With B2GP-PLYP-D3(BJ)//ωB97X-D3(BJ), we obtain for the vapor-phase elimination of atomic H from BH2(NiPr2) to give BH(NiPr2) (remark: not checked against measurements) a bond dissociation energy (BDE) at 0 K of 4.43 eV.
With r²SCAN-D4//ωB97X-D3(BJ), we obtain for the gas-phase dissociation RuH(hfac)(CO)2 → RuH(hfac)(CO) + CO (hfac: hexafluoroacetylacetonato) (remark: not checked against measurements) a bond dissociation energy (BDE) at 0 K of 2.61 eV.
With B2GP-PLYP-D3(BJ)//ωB97X-D3(BJ), we obtain for the gas-phase dissociation Pt(MeCp)Me2(NH2) → Pt(MeCp)Me(NH2) + CH3 (remark: not checked against measurements) a bond dissociation energy (BDE) at 0 K of 1.94 eV.
With r²SCAN-D4//ωB97X-D3(BJ), we obtain for the gas-phase dissociation PtCl2(tmeda) → PtCl2 + tmeda (tmeda: tetramethylethylenediamine) (remark: not checked against measurements) a bond dissociation energy (BDE) at 0 K of 3.10 eV.
Calculations on the gas-phase dissociation SbMe2(NiPr2) → SbMe(NiPr2) + CH3 with ωB97M-V//ωB97X-D3(BJ) (remark: not checked against measurements) yield a bond dissociation energy (BDE) at 0 K of 2.48 eV.
Calculations on the gas-phase dissociation Cr(CO)4(PMe3) → Cr(CO)3(PMe3) + CO with r²SCAN-D4//ωB97X-D3(BJ) (remark: not checked against measurements) yield a bond dissociation energy (BDE) at 0 K of 1.99 eV.
With CCSD(T)//ωB97X-D3(BJ), we obtain for the gas-phase dissociation GeCl3(NHMe) → GeCl3 + NHMe (remark: not checked against measurements) a bond dissociation energy (BDE) at 0 K of 3.46 eV.
With PBE0-D3(BJ)//ωB97X-D3(BJ), we obtain for the gas-phase dissociation Si(OMe)3(Me-amd) → Si(OMe)2(Me-amd) + OCH3 (Me-amd: N,N'-dimethylacetamidinato) (remark: not checked against measurements) a bond dissociation energy (BDE) at 0 K of 4.41 eV.